B19 WIr [Pmma] by r²SCAN => CIE L* 76, a* value -2, CIELAB b* -4, CIELAB chroma C* 4
tetragonal RhPt2Zn5 [I4/mmm] by r²SCAN => CIE L* 80, a* value -2, CIELAB b* 13, CIELAB chroma C* 14
hexagonal Y3Rh2IrZn3 [P-62m] by r²SCAN => CIE L* 80, a* value 0.00, CIELAB b* 0.00, CIELAB chroma C* 1
hexagonal La3Rh2PdIn3 [P-62m] by r²SCAN => CIE L* 77, a* value 1, CIELAB b* 1, CIELAB chroma C* 2
trigonal MnRh3In2 [P-3m1] by r²SCAN => CIE L* 76, a* value 1, CIELAB b* 4, CIELAB chroma C* 4
tetragonal BaCa5Zn4 [P4/mmm] by r²SCAN => CIE L* 82, a* value -4, CIELAB b* 4, CIELAB chroma C* 5
rhombohedral Sc4Pt2CuZn [R-3m] by r²SCAN => CIE L* 65, a* value 13, CIELAB b* 12, CIELAB chroma C* 18
YSc2Sn [P4/mmm] by r²SCAN => CIE L* 73, a* value -3, CIELAB b* 4, CIELAB chroma C* 5
hexagonal Mg3Ru2PdSn3 [P-62m] by r²SCAN => CIE L* 71, a* value 4, CIELAB b* 1, CIELAB chroma C* 4
Ti6Be23 [Fm-3m] by r²SCAN => CIE L* 78, a* value 1, CIELAB b* -2, CIELAB chroma C* 2
tetragonal HfTaC2 [P4/mmm] by r²SCAN => CIE L* 59, a* value 6, CIELAB b* -6, CIELAB chroma C* 8
tetragonal Sc3Ir2Cu [P4/mmm] by r²SCAN => CIE L* 75, a* value 5, CIELAB b* 16, CIELAB chroma C* 16
tetragonal NiRhZn2 [P4/mmm] by r²SCAN => CIE L* 80, a* value 0.00, CIELAB b* 2, CIELAB chroma C* 2
hexagonal LaAu3Al [P6_3/mmc] by r²SCAN => CIE L* 81, a* value 2, CIELAB b* 5, CIELAB chroma C* 5
cubic NaWO3 [Pm-3m] by r2SCAN+U => CIE L* 85, a* value -10, CIELAB b* 67, CIELAB chroma C* 68
monoclinic Ba3PdCu [P2_1/m] by r²SCAN => CIE L* 75, a* value 0.00, CIELAB b* 9, CIELAB chroma C* 9